With DFT (r2SCAN), we obtain for Sc4TiVPt6 [C2/m, no. 12] a volume of 17 Å³ per atom.
With optB88-vdW, we obtain for IrPdCuGa [F-43m, no. 216] (at 2.5 GPa) (remark: without LO-TO splitting) a highest zone-center phonon of 214 cm⁻¹.
Calculations on ScSnTe [P4/nmm, no. 129] (biaxial ε_∥ = +0.5%, (001) plane) with hybrid DFT (HSE06) yield a density of states within about 0.2 eV of the Fermi level of 0.349 states/eV per atom, an energy relative to the unstrained cell of 0.613 meV/atom and a mean in-plane stress, positive in tension of 0.831 GPa.
With DFT (r2SCAN), we obtain for BaTa2As2O11 [R-3m, no. 166] (+2.4% (11-20) biaxial strain, out-of-plane dimension fixed) a lowest optical phonon at the zone centre (negative if imaginary) of -64.73 cm⁻¹, a mean electronic relative permittivity of 3.535 and a long-wavelength refractive index (mean over directions) of 1.880.
Calculations on AgPdAu6 [I4/mmm, no. 139] with PET-MAD-S 1.6 (machine-learned potential) yield a shear modulus (Hill average) of 24.48 GPa, a Young's modulus (Hill average) of 68.62 GPa, an elastic constant C11 of 137.3 GPa, an elastic constant C12 of 105.2 GPa, an elastic constant C13 of 105.8 GPa and an elastic constant C33 of 138.7 GPa.
With PET-MAD-S 1.6 (machine-learned potential), we obtain for HfVCN [P-6m2, no. 187] a lowest optical phonon at the zone centre (negative if imaginary) of 83.07 cm⁻¹.
With DFT-PBEsol, we obtain for Fe3RuAl8 [Immm, no. 71] (remark: doubtful: it relaxed to a cell whose proportions differ from the given one's by over 8%) a bulk modulus of 162 GPa.
Calculations on Sc5Al2N7 [R-3m, no. 166] with PET-OMAD-S (machine-learned potential) yield a bulk modulus of 219 GPa.